Crystal	Space group	Method	Energy of mixing ΔE_mix (reference states: Sc2RuPd and Sc2FePd, both in space group P4/mmm) [meV per atom]
Sc8Fe3RuPd4	I4/mmm	r2SCAN meta-GGA	2.754
Sc8FeRu3Pd4	I4/mmm	r2SCAN meta-GGA	2.367